Simulation summary

According to r²SCAN, HfMn10Si2 in Cmcm has a Hf atomic magnetic moment μ(Hf) of -0.36 Bohr magnetons.
According to r2SCAN+rVV10, Tl3Bi2Cl9 in P321, #150 has a VB1–VB2 splitting of 0.77 eV.
At the HSE06 level, PdSbO4 in I41md, #109 shows a calculated VBM–CBM gap of 0.00 eV.
According to r2SCAN with spin–orbit coupling, LiYMo2O8 (lithium yttrium molybdate) in I-4, #82 has a r2SCAN-calculated gap including spin-orbit effects of 3.55 eV.
At the r²SCAN level, Sr2MoO5 in C2/m, #12 shows a band gap Eg neglecting spin-orbit coupling (r2SCAN) of 2.65 eV.
According to r²SCAN, Ag3Bi3GeS8 in R-3m has a shortest Ge–S bond length of 2.46 angstrom, a shortest Ag–S bond length of 2.75 angstrom and a shortest Bi–S bond length of 2.80 angstrom.
According to r²SCAN, Ba3Ag9Au2 in Immm has a mean Bader atomic volume of barium of 26.2 Å3, a mean Bader atomic volume of silver of 23.1 Å3 and a mean Bader atomic volume of gold of 25.8 Å3.
At the r2SCAN+rVV10 level, TlBr4 in C2/m, #12 shows a mean Bader atomic volume of thallium of 19.4 Å3 and a mean Bader atomic volume of bromine of 36.8 Å3.